Simulation summary

According to r2SCAN+rVV10, Al<sub>0.75</sub>Sc<sub>0.25</sub>N in the flat-layer P6_3/mmc-type hexagonal structure (planarity imposed), cation sites 6.25% occupied by Si and 2.08% vacant for charge neutrality (lattice-matched in plane to wurtzite (0001), biaxially strained by -2%, one SQS supercell (Al<sub>32</sub>Sc<sub>12</sub>Si<sub>3</sub>N<sub>48</sub>)) has an effective coordination number of Al of 3.3, a mean bond length of Al of 1.803 Å, an effective coordination number of Sc of 4.0, a mean bond length of Sc of 2.006 Å, an effective coordination number of Si of 3.3 and a mean bond length of Si of 1.671 Å.

According to optB88-vdW//rev-vdW-DF2, the reaction AlClI2* → AlI2* + Cl* on Al-terminated D023-ZrAl3(110) (remark: this method puts whole depositions too far uphill) has a reaction energy (each species adsorbed separately) of -0.07 eV.

According to DD-PBE0 on HSE06 geometries, the carbon-potassium pair (C<sub>Si</sub>–K<sub>i</sub>) in alpha-quartz SiO<sub>2</sub> in P3<sub>2</sub>21 (defect charge 0, electron spin 1/2, point symmetry ~C1) has a net spin on all the C atoms of 0.69 electrons, a net spin on all the K atoms of 0.00 electrons, a net spin on all the O atoms of 0.29 electrons and a net spin on all the Si atoms of 0.02 electrons.

According to DFT (PBEsol), the band of the skeletal bend at Hf bonded to five O (mixed with the Hf-O stretch of O bonded to C and two Hf; 2 modes per cell) at the reacting site after the step O-H* + Hf(OMe)4 → O-Hf(OMe)3* + MeOH on hydroxylated monoclinic HfO<sub>2</sub>(-111) with terminal and bridging OH densities of 2.3 and 2.3 nm⁻² respectively (cell area 1.3 nm²) (remark: such values missed their lab check in r2SCAN+rVV10; the product may have lower forms; less sure, as it couples to atoms that were held) has a harmonic wavenumber (intensity-weighted mean) of 328 cm-1.

At the r2SCAN+rVV10 level, a surface O atom (bonded to H and 2 Zr, and to Zr of the adsorbate; level with the adsorbate-free surface's top heavy atom) beside the adsorbed product of the step O-H* + Zr(NEtMe)4 → O-Zr(NEtMe)3* + HNEtMe on ZrO<sub>2</sub>(001) (monoclinic, hydroxylated, bridging OH at 7.5 nm⁻²) (0.93 nm⁻² coverage) (remark: the product may have lower forms) shows a bond length O-H of 0.96 Å, a shortest bond length O-Zr of 2.19 Å, a longest bond length O-Zr of 2.35 Å and a bond length O-Zr (to the adsorbate) of 2.23 Å.

At the DFT (PBEsol) level, the band of the symmetric Mo-Si stretch of SiH bonded to three Mo (one mode per cell) at the reacting site after the step SiH3(NiPr2) → SiH3* + NiPr2* on bare Mo(110) (1.1 nm² cell) (remark: the product may have lower forms) shows a mean length of the stretching bonds of 2.520 Å.

At the RPBE//r2SCAN+rVV10 level, the etch step F2(g) → F (on a further Si and a further Si) + F (on the site's neighbour Si), with the surface's Si-Si parted (the first reaction of F2 near the Si-Si dimer bond of (*Si)2(*SiH)SiH; biaxially strained by -2%) on hydrogen-passivated Si(100)-2×1 surface with one hydrogen atom on each dimer atom (1.14 nm² surface cell) (remark: not checked against measurements) shows a reaction energy (from the separated reactants to the product) of -5.02 eV.

According to detailed balance with unit sticking on RPBE//rev-vdW-DF2, Ir(1,1,1,5,5,5-hexafluoro-2,4-pentanedionate)(CO)<sub>2</sub> on Ir(100) (hfac: hexafluoroacetylacetonate) (remark: the same calculation in rev-vdW-DF2 missed its lab check on binding energies) has a log10 of the desorption rate constant in s⁻¹ (200 °C) of 8.5, a log10 of the desorption rate constant in s⁻¹ (300 °C) of 10.3 and a log10 of the desorption rate constant in s⁻¹ (400 °C) of 11.5.